{"compound": "RbSb2Cl7", "space_group": "P-1", "method": "r²SCAN with spin–orbit coupling", "spin-splitting energy ΔE (VB) [meV]": 0.00, "linear spin-splitting coefficient for holes [eV Å]": 0.00, "SOC-induced conduction-band spin splitting [meV]": 0.00, "conduction band spin splitting parameter α_c [eV Å]": 0.00}
{"compound": "Li3NbO4", "space_group": "Pmn21", "method": "r²SCAN with spin–orbit coupling", "spin-splitting energy ΔE (VB) [meV]": 23, "SOC-induced conduction-band spin splitting [meV]": 2}
{"compound": "CsGaAl2Cl8", "space_group": "R-3", "method": "r²SCAN with spin–orbit coupling", "spin-splitting energy ΔE (VB) [meV]": 0.00, "linear spin-splitting coefficient for holes [eV Å]": 0.00, "SOC-induced conduction-band spin splitting [meV]": 0.00, "conduction band spin splitting parameter α_c [eV Å]": 0.00}
{"compound": "potassium yttrium double sulfate (KY(SO4)2)", "space_group": "R-3", "method": "r²SCAN with spin–orbit coupling", "spin-splitting energy ΔE (VB) [meV]": 0.00, "linear spin-splitting coefficient for holes [eV Å]": 0.00, "SOC-induced conduction-band spin splitting [meV]": 0.00, "conduction band spin splitting parameter α_c [eV Å]": 0.00}
{"compound": "C8H16BrCoN4O5", "space_group": "P21/m", "method": "r²SCAN with spin–orbit coupling", "spin-splitting energy ΔE (VB) [meV]": 0.00, "linear spin-splitting coefficient for holes [eV Å]": 0.00, "SOC-induced conduction-band spin splitting [meV]": 0.00, "conduction band spin splitting parameter α_c [eV Å]": 0.00}
{"compound": "KMg2Cd2As3", "space_group": "R-3m", "method": "r²SCAN with spin–orbit coupling", "spin-splitting energy ΔE (VB) [meV]": 0.00, "linear spin-splitting coefficient for holes [eV Å]": 0.00, "SOC-induced conduction-band spin splitting [meV]": 0.00, "conduction band spin splitting parameter α_c [eV Å]": 0.00}
{"compound": "C20H16", "space_group": "P-1", "method": "r²SCAN with spin–orbit coupling", "spin-splitting energy ΔE (VB) [meV]": 0.00, "linear spin-splitting coefficient for holes [eV Å]": 0.00, "SOC-induced conduction-band spin splitting [meV]": 0.00, "conduction band spin splitting parameter α_c [eV Å]": 0.00}
{"compound": "Rb(N2)(N3)", "space_group": "Pmmn", "method": "r²SCAN with spin–orbit coupling", "spin-splitting energy ΔE (VB) [meV]": 0.00, "linear spin-splitting coefficient for holes [eV Å]": 0.00, "SOC-induced conduction-band spin splitting [meV]": 0.00, "conduction band spin splitting parameter α_c [eV Å]": 0.00}
{"compound": "LiHI", "space_group": "C2/m", "method": "r²SCAN with spin–orbit coupling", "spin-splitting energy ΔE (VB) [meV]": 0.00, "linear spin-splitting coefficient for holes [eV Å]": 0.00, "SOC-induced conduction-band spin splitting [meV]": 0.00, "conduction band spin splitting parameter α_c [eV Å]": 0.00}
{"compound": "Mg6ZrO8", "space_group": "Fm-3m", "method": "r²SCAN with spin–orbit coupling", "spin-splitting energy ΔE (VB) [meV]": 0.00, "linear spin-splitting coefficient for holes [eV Å]": 0.00, "SOC-induced conduction-band spin splitting [meV]": 0.00, "conduction band spin splitting parameter α_c [eV Å]": 0.00}
{"compound": "α-calcium zinc phosphate", "method": "r²SCAN with spin–orbit coupling", "spin-splitting energy ΔE (VB) [meV]": 0.00, "linear spin-splitting coefficient for holes [eV Å]": 0.00, "SOC-induced conduction-band spin splitting [meV]": 0.00, "conduction band spin splitting parameter α_c [eV Å]": 0.00}
{"compound": "calcium amidoborane (CaB2N2H10)", "space_group": "C2", "method": "r²SCAN with spin–orbit coupling", "spin-splitting energy ΔE (VB) [meV]": 0.00, "SOC-induced conduction-band spin splitting [meV]": 0.00}
{"compound": "C12H28Br12Cu6N4Pb", "space_group": "R-3", "method": "r²SCAN with spin–orbit coupling", "spin-splitting energy ΔE (VB) [meV]": 0.00, "linear spin-splitting coefficient for holes [eV Å]": 0.00, "SOC-induced conduction-band spin splitting [meV]": 0.00, "conduction band spin splitting parameter α_c [eV Å]": 0.00}
{"compound": "NaLi6SbO6", "space_group": "R-3m", "method": "r²SCAN with spin–orbit coupling", "spin-splitting energy ΔE (VB) [meV]": 0.00, "linear spin-splitting coefficient for holes [eV Å]": 0.00, "SOC-induced conduction-band spin splitting [meV]": 0.00, "conduction band spin splitting parameter α_c [eV Å]": 0.00}
{"compound": "ordered Cs1.5Na0.5AgP", "space_group": "Pm", "method": "r²SCAN with spin–orbit coupling", "spin-splitting energy ΔE (VB) [meV]": 18, "SOC-induced conduction-band spin splitting [meV]": 0.00, "conduction band spin splitting parameter α_c [eV Å]": 0.10}
{"compound": "CsAg3Se2", "space_group": "P-3m1", "method": "r²SCAN with spin–orbit coupling", "spin-splitting energy ΔE (VB) [meV]": 0.00, "linear spin-splitting coefficient for holes [eV Å]": 0.00, "SOC-induced conduction-band spin splitting [meV]": 0.00, "conduction band spin splitting parameter α_c [eV Å]": 0.00}